Computed values

Ba3Sc2O5S in P4/mmm / r²SCAN / V_zz at the Sc nucleus 6.50 ×10²¹ V/m² / η_Q(Sc) 0.00 / magnitude of e²qQ/h at the Sc site 34.6 MHz / maximum scandium nuclear quadrupole resonance (NQR) frequency 7.41 MHz / V_zz at the S nucleus 3.51 ×10²¹ V/m² / η_Q(S) 0.00
Ag3MgBa in P63/mmc, hexagonal / r²SCAN / small-sphere absorption in water over the 400–700 nm range 31 μm²/μm³ / small-sphere absorption in water over the 700–1350 nm range 5.7 μm²/μm³
InPtSb in F-43m, cubic / r²SCAN / interband contribution to ε_2 at 0.5 eV 33 / interband contribution to ε_2 at 0.75 eV 39 / interband contribution to ε_2 at 1 eV 25 / interband contribution to ε_2 at 1.25 eV 19 / interband contribution to ε_2 at 1.5 eV 16 / interband contribution to ε_2 at 2 eV 15
Mn2ZnTe4 in Fd-3m, cubic / r2SCAN+rVV10 / DOS(E_F) 0.37 per eV per atom
Ac2AgPuO8 in P-1 / r²SCAN / E above hull 62 meV atom⁻¹ / cohesion energy 5.47 eV atom⁻¹ / calculated density 8.18 g/cm³ / E_form (SOC) -2.522 eV atom⁻¹
Ca4Te3Se in Cmmm / r2SCAN+rVV10 / elastic shear modulus 29.4 GPa / E-modulus 72.1 GPa / Poisson ratio 0.23 / calculated density 4.25 g/cm³ / bulk modulus of elasticity 44.1 GPa / Ranganathan–Ostoja-Starzewski anisotropy index 0.51
LaCuGaGe2 in I-4m2 / r²SCAN / mean atoms-in-molecules (AIM) basin volume for La 22.6 Å^3 / mean atoms-in-molecules (AIM) basin volume for Cu 15.2 Å^3 / mean atoms-in-molecules (AIM) basin volume for Ga 16.6 Å^3 / mean atoms-in-molecules (AIM) basin volume for Ge 21.5 Å^3
InSb3(PO4)6 in Pc / r²SCAN / number of electrons in occupied 5p states per Sb atom 1.1 / Sb 5p-band center vs. VBM (occupied states) -6.86 eV / number of electrons in occupied 3p states per P atom 1.1 / P 3p-band center vs. VBM (occupied states) -5.22 eV / number of electrons in occupied 2p states per O atom 5.0 / O 2p-band center vs. VBM (occupied states) -2.84 eV